Calculated properties

With rev-vdW-DF2, we obtain for the band of the O-H stretch of OH bonded to Si (2 modes per cell) at the reacting site before the step O-H* + SiMe3(NMe2) → O-SiMe2(NMe2)* + CH4 on amorphous SiO2 surface with 4.1 OH groups per nm² (supercell cross-section 1.5 nm²) (remark: not checked against measurements; one small patch, and a learned potential made the glass) an infrared intensity I_⊥ (per cell, field perpendicular to the surface plane) of 60 km/mol.
Calculations on the band of the scissor of GeH2 bonded to two Si (one mode per cell) at the reacting site before the step Cl* + H* → HCl(g) (with one atom from each of two neighbouring top atoms that aren't dimerised (SiH-Cl and GeH-H); each site atom also has an outer H) on Si(001)-(2×1) slab with the remaining surface sites passivated by hydrogen (supercell cross-section 2.4 nm²) with DFT-PBEsol (remark: not checked against measurements; rough, from few k-points) yield a total in-plane IR intensity per cell (both components added) of 2.8 km/mol.
With DFT-PBEsol, we obtain for the band of the bend of NH bonded to three Al (the lower in wavenumber of 2 such; 2 modes per cell) at the reacting site before the step N-H* + SiMe3(NMe2) → N-SiMe3* + HNMe2 on AlN(10-10) with NH2 and H coadsorbed one per site on all first-layer Al and N atoms respectively (supercell cross-section 0.9 nm²) (remark: not checked against measurements) an infrared intensity I_⊥ (per cell, field perpendicular to the surface plane) of 0.0 km/mol.
With rev-vdW-DF2, we obtain for the band of the antisymmetric N-H stretch of NH2 bonded to Si (the higher in wavenumber of 2 such; one mode per cell) on amorphous Si3N4 with 4.3 NH2 and 4.3 NH per nm² (1.2 nm² cell) (remark: not checked against measurements; one small patch, and a learned potential made the glass) an infrared intensity I_⊥ (per cell, field perpendicular to the surface plane) of 3.2 km/mol.